Simulation summary

Formula  Space group  System  lab value  Functional  Remark  Result
LuCaNaF$_{6}$  P3, trigonal  -  -  DD-r2SCANH  -  calculated lowest direct band-gap energy E$_{dir}$ 13.10 eV
ZrBaN$_{2}$  P4/nmm, tetragonal  -  -  DFT-PBEsol  without LO-TO splitting  maximum zone-center phonon frequency (no LO-TO splitting) 703 1/cm
AuCNS  Pnnm  -  -  DFT-HSE06  -  calculated band-gap energy 2.23 eV
CaMgGe$_{2}$Al  I-4m2, tetragonal  -  -  MACE-MPA-0 (machine-learned potential)  -  formation energy per atom -0.36 eV atom⁻¹
TiV2Sb  Ama2  on the lattice of TiNb2Sb  -  revTPSS  -  density of states within about 0.2 eV of the Fermi energy 1.514 states/eV per atom
ZrSe$_{5}$  Cmcm, orthorhombic  -  -  optB86b-vdW  -  formation energy per atom -0.71 eV atom⁻¹
hcp Hf  P63/mmc  -0.5% biaxial strain in the (10-10) plane  unstrained Hf (P63/mmc): electron–phonon coupling constant 0.34 (empirical, from tunnelling, Tc and specific heat)  DFT-r2SCAN  -  wavenumber of the lowest-lying optical phonon at the Brillouin zone centre (negative if imaginary) 87.69 1/cm; electron-phonon coupling constant λ 0.386; 300 K electron mean free path 5.516 nm
SiGeO$_{4}$  P1, triclinic  under biaxial strain of +1% in the (100) plane, other dimensions fixed  -  DFT-HSE06  -  calculated lowest direct band-gap energy E$_{dir}$ 6.426 eV